First-principles data

| Crystal | Symmetry | Case | Theory | Remark | A_iso(¹¹⁵In) [MHz] | ¹¹⁵In dipolar hyperfine coupling T (A∥ = A_iso + 2T) [MHz] |
|---|---|---|---|---|---|---|
| zincblende InP | - | vacancy–sulfur complex (V_P–S_P), charge +1, spin 1/2, about C1 symmetry, nucleus: In with 3 P at 2.56 to 2.62 Å and 1 In at 3.23 Å, 4.08 Å from the atom with the most spin | r²SCAN on HSE06 geometries | this charge is never the stable one; the isotropic part lacks core polarization; in a test radical the isotropic part was over 25% off the all-electron value | 1016 | 40.3 |
| c-In2O3 | - | molybdenum–gallium complex (Mo_In–Ga_In), charge +1, spin 1, on the In site with 6 O at a mean 2.18 Å and the In site with 6 O at a mean 2.19 Å, about C1 symmetry, nucleus: In with 6 O at 2.13 to 2.26 Å, 3.38 Å from the atom with the most spin | PBEsol on HSE06 geometries | not a gapped ground state in this method; the isotropic part lacks core polarization | 140 | 2.42 |
| GaInO4Zn | P2/m | tungsten–magnesium complex (W_In–Mg_Zn), Ga and Zn ordered in rows, charge +1, spin 1, on the In site with 6 O at a mean 2.19 Å, about C1 symmetry, nucleus: In with 6 O at 2.14 to 2.24 Å, 3.34 Å from the atom with the most spin, mean of 2 alike | DD-PBE0 on HSE06 geometries | sensitive to the k-mesh; the isotropic part lacks core polarization | 234 | 2.67 |